First-principles data

Compound	Symmetry	System	Method	Remark	Result
KRbMg3GeP4	P2, no. 3	+2.4% uniaxial strain along [001]	MGGAC	-	computed bandgap energy 1.7 eV
AgGa2AsTe2	I-4m2, no. 119	-	LDA	-	lowest optical-branch frequency at the BZ center (negative for an imaginary mode) 32.50 1/cm
Mg4RhCd	P4/mmm	-	SCAN+rVV10	-	average DOS within approximately ±0.2 eV of the Fermi level 0.298 states/eV per atom
Pd2AuSn2	P-3m1, no. 164	-	r2SCAN+SOC	-	volume per atom 20 Å³ per atom
Ga2SeS4	C2/m, no. 12	-	rVV10	doubtful: the cell and its end members may not have kept one structure	E_mix (ref. Ga2Se5 and Ga2S5, both C2/m) -64.73 meV atom⁻¹
Sc2IrCu	Fm-3m, no. 225	-	r2SCAN	-	average DOS within approximately ±0.2 eV of the Fermi level 0.548 states/eV per atom; ⟨v_F⟩ 5.178 10⁵ m/s; shear modulus (VRH average) 49.52 GPa; modulus of elasticity (Hill average) 132.4 GPa; c11 181.8 GPa; c12 112.5 GPa
WMn2Pt	P4/mmm, no. 123	-	PBEsol+DMFT	-	largest screened d-shell local moment in the paramagnetic phase 1.009 μB; largest instantaneous d-shell moment m_inst 2.218 μB; QP mass enhancement 2.257
PbSi7	Cmm2	-	r2SCAN	-	average DOS within approximately ±0.2 eV of the Fermi level 0.067 states/eV per atom
Li2CdI4	Cmmm, no. 65	-	r2SCAN	doubtful	directional harmonic mean hole mass ⟨1/m_h*⟩⁻¹ 0.997 m_e
Ti3Nb2AlRu6	C2/m, no. 12	-	AM05	doubtful: it includes the strain energy of another functional's geometry	E_form -0.6 eV/atom
YAgSe2	P-3m1, no. 164	-	PET-OMat-S+D3(BJ) (machine-learned potential)	doubtful	isotropic average of the lattice thermal conductivity tensor at 300 K 1.036 W/m-K; κ_L perpendicular to c at 300 K 1.145 W/m-K; lattice thermal conductivity in the c direction at 300 K 0.820 W/m-K; κ_l,avg (300 K, no isotope scattering) 1.040 W/m-K
SrZrSi2O7	C2, no. 5	-	LDA	-	computed direct gap E_g,dir 4.703 eV
Fe3Ir	Pm-3n, no. 223	-	r2SCAN+SOC	-	magnetic moment 2.3 μB/atom
BaAgAsSe3	P2_1/m, no. 11	-	PBEsol	doubtful: the gap is so narrow that the bands may be inverted	effective mass of electrons 0.27 m_e
MgCdPd3Si	R3m, no. 160	+1.6% uniaxial strain along [1-100]	r2SCAN	without LO-TO splitting	top zone-centre optical mode 348 1/cm
Ba2IrO4	I4/mmm, no. 139	+1.2% shear strain between [100] and [001]	PET-OMat-S (machine-learned potential)	-	strain-induced change in total energy 0.300 meV atom⁻¹; shear stress τ 0.517 GPa